Simulation summary

With AM05, we obtain for Ga$_2$Se$_5$ (I4/m, no. 87) (remark: doubtful) an orientationally averaged effective hole mass (harmonic average) of 0.631 m₀. Calculations on TiSn3S4Se4 (P3m1) with LDA (remark: doubtful: the gap is so narrow that the bands may be inverted) yield an orientationally averaged effective hole mass (harmonic average) of 0.455 m₀. With PBEsol, we obtain for CsRbHgTe (F-43m) an orientationally averaged effective hole mass (harmonic average) of 0.864 m₀, a G$_{VRH}$ of 7.41 GPa, an E$_{VRH}$ of 19.00 GPa, an elastic modulus C$_{11}$ of 20.29 GPa and an elastic modulus C$_{12}$ of 11.69 GPa. With r2SCAN, we obtain for Cd$_6$SeS$_3$Te$_2$ (C2, no. 5) an orientationally averaged effective hole mass (harmonic average) of 0.270 m₀, a highest Γ-point phonon frequency of the simulation cell of 265.5 cm⁻¹ and a Cd$_3$Se$_2$Te–Cd$_3$S$_2$Te mixing energy (I$\bar{4}$m2 endmembers as reference) of 1.140 meV/atom. Calculations on B$_2$Al$_2$PSb$_2$As (C2, no. 5) with r2SCAN yield an orientationally averaged effective hole mass (harmonic average) of 0.236 m₀. With r2SCAN, we obtain for Lu$_4$O$_4$HF$_3$ (Pm, no. 6) (remark: doubtful) an orientationally averaged effective hole mass (harmonic average) of 2.653 m₀. With r2SCAN, we obtain for HfTiSe$_4$ (Pmn2$_1$, no. 31) an orientationally averaged effective hole mass (harmonic average) of 0.878 m₀. Calculations on Cd$_3$ZnTe$_4$ (P3m1, no. 156) with LDA yield an orientationally averaged effective hole mass (harmonic average) of 0.165 m₀. Calculations on Li$_4$SO$_3$H$_4$ (Pm, no. 6) with LDA yield an orientationally averaged effective hole mass (harmonic average) of 1.129 m₀. With HSE06, we obtain for Ba2CrSbSO5 (I4mm) an orientationally averaged effective hole mass (harmonic average) of 0.555 m₀ and a maximum local spin moment of 2.679 μB. Calculations on In3GaTeSeS2 (Pm) with EV93 yield an orientationally averaged effective hole mass (harmonic average) of 0.960 m₀. Calculations on H$_5$NBr$_2$ (Imm2, no. 44) with PBEsol+D3(BJ) yield an orientationally averaged effective hole mass (harmonic average) of 1.504 m₀, a G$_{VRH}$ of 5.57 GPa, an E$_{VRH}$ of 15.12 GPa and a Poisson's ratio (Voigt–Reuss–Hill average) of 0.358. With AM05, we obtain for La$_3$O$_4$I (P4/mmm, no. 123) (remark: doubtful) an orientationally averaged effective hole mass (harmonic average) of 2.111 m₀. With PBEsol, we obtain for ScKF$_4$ (P4/mmm, no. 123) (remark: doubtful) an orientationally averaged effective hole mass (harmonic average) of 2.192 m₀. Calculations on YSc$_2$In$_3$N$_6$ (P$\bar{3}$m1, no. 164) with r2SCAN+rVV10 yield an orientationally averaged effective hole mass (harmonic average) of 0.437 m₀. With r2SCAN, we obtain for Br5ClInLi2Rb (P1) (remark: doubtful) an orientationally averaged effective hole mass (harmonic average) of 1.546 m₀. Calculations on GaVO$_4$ (Cmcm, no. 63) with PBEsol yield an orientationally averaged effective hole mass (harmonic average) of 1.757 m₀, a G$_{VRH}$ of 58.71 GPa, an E$_{VRH}$ of 148.2 GPa, a Poisson's ratio (Voigt–Reuss–Hill average) of 0.262 and a longitudinal wave velocity of the polycrystalline aggregate of 6.396 km s⁻¹. With PBEsol, we obtain for CaLuNO (Pmma, no. 51) an orientationally averaged effective hole mass (harmonic average) of 0.481 m₀, a G$_{VRH}$ of 46.48 GPa, an E$_{VRH}$ of 122.6 GPa, a Poisson's ratio (Voigt–Reuss–Hill average) of 0.318 and a longitudinal wave velocity of the polycrystalline aggregate of 5.197 km s⁻¹. With r2SCAN-L, we obtain for CdZnIn$_4$O$_8$ (R3m, no. 160) (remark: doubtful) an orientationally averaged effective hole mass (harmonic average) of 1.520 m₀. With PBEsol, we obtain for AgAl$_3$P$_2$Se$_2$ (P$\bar{4}$m2, no. 115) (remark: doubtful) an orientationally averaged effective hole mass (harmonic average) of 0.467 m₀. With LDA, we obtain for BaPbSe$_2$ (P4/mmm, no. 123) (remark: doubtful) an orientationally averaged effective hole mass (harmonic average) of 0.157 m₀. With PBEsol+D3, we obtain for MgZn$_4$Se$_3$Te$_2$ (Cm, no. 8) an orientationally averaged effective hole mass (harmonic average) of 0.256 m₀. With TASK, we obtain for Cs$_2$HgSiSe$_4$ (I$\bar{4}$2m, no. 121) (remark: doubtful) an orientationally averaged effective hole mass (harmonic average) of 2.371 m₀. Calculations on LiMgP (P6$_3$mc, no. 186) with PBEsol yield an orientationally averaged effective hole mass (harmonic average) of 0.414 m₀, a G$_{VRH}$ of 29.92 GPa, an E$_{VRH}$ of 74.53 GPa, an elastic modulus C$_{11}$ of 107.3 GPa and an elastic modulus C$_{12}$ of 40.53 GPa.